First-principles data

1. Cu₂GeSSe₂ (space group No. 36): r²SCAN formation energy per atom -0.32 eV/atom
2. Ir₃Fe (space group No. 194): PBEsol+SOC (remark: not the ground state) magnetic moment 0.61 Bohr magnetons per atom
3. LiBiS (space group P21/m): PBE0 computed band-gap energy 0.45 eV
4. Zn₂Mg₄S₃Te₃ (space group No. 156), fixed Cd₄Zn₂S₃Te₃ cell: HSE computed band-gap energy 2.11 eV
5. TiS₂, free-standing 2D crystal: LDA (remark: without LO-TO splitting) ω_max(Γ) 394 cm⁻¹
6. Cu3Ti-type SnCu₃, [010] axis strained uniaxially by -1.2%: GGA-PBEsol average DOS within approximately ±0.2 eV of the Fermi level 0.270 states/eV per atom, E_strain 0.525 meV per atom, applied uniaxial stress (σ > 0 for tension) -1.115 GPa
7. Cs2TlRhCl6 (space group Fm-3m): HLE17 (remark: doubtful) hole effective mass (harmonic mean over directions) 5.307 m0
8. AgCu₃Ni₆Ca₂ (space group No. 44), [001] axis strained uniaxially by -0.75%: r²SCAN d_max from Ca to its first coordination shell 3.269 Å, mean lateral strain ε_lat 0.215 %
9. Al₅Ga₂P₄As₃ (space group No. 160), (101̄0) plane strained biaxially by +0.5%: HSE cell volume per atom 21.6 Å^3/atom
10. Ba2HfFeO6 (space group Fm-3m): CHGNet 0.3.0 (machine-learned potential) (remark: without LO-TO splitting) ω_max(Γ) 624 cm⁻¹
11. Li2C2N2SeS (space group Pm): GGA-PBEsol formation energy per atom -0.27 eV/atom
12. Ir₆TiHf₂Sc₃ (space group No. 65): LDA+SOC formation energy per atom -0.94 eV/atom